Calculated properties

crystal, space group, case, theory, remark, result
La2PtPd3Al4 intermetallic, "P-4m2, no. 115", -, r²SCAN, -, lattice constant a 4.389 Å; lattice constant c 10.21 Å
GeCu2O4, "Fddd, no. 70", "phosphorus-for-germanium substitution, on 1 of 4 sublattice sites", GGA-PBEsol, not the ground state, lattice constant a 7.822 Å; lattice constant b 7.817 Å; lattice constant c 9.930 Å; mean distance from the doped site to its 4 nearest neighbours 1.560 Å; change in volume per atom -1.065 %
diamond cubic Sn, -, "iridium substitutional, on 1 of 32 sublattice sites", r²SCAN, -, lattice constant a 6.529 Å; mean distance from the doped site to its 4 nearest neighbours 2.566 Å; change in volume per atom -1.720 %
TaPtCu4 intermetallic, "F-43m, no. 216", -, r²SCAN, -, lattice constant a 6.740 Å
WMo3S2Te6, P3m1, -, rev-vdW-DF2, -, lattice constant a 3.441 Å; lattice constant c 27.20 Å
TaMo6 intermetallic, "R-3, no. 148", "lead-for-tantalum substitution, on 1 of 5 sublattice sites", r²SCAN, -, lattice constant a 11.86 Å; lattice constant c 2.771 Å; mean distance from the doped site to its 8 nearest neighbours 2.839 Å; change in volume per atom 0.886 %
ordered W0.25Mo0.75STe, "P-6m2, no. 187", "bromine-for-sulfur substitution (next to 3 Mo), on 1 of 16 sublattice sites", r2SCAN+rVV10, -, lattice constant a 3.354 Å; lattice constant c 26.79 Å; mean distance from the doped site to its 3 nearest neighbours 2.652 Å; change in volume per atom 1.094 %
ordered Ta0.875Nb0.125C, "R-3m, no. 166", -, r²SCAN, -, lattice constant a 3.157 Å; lattice constant c 61.86 Å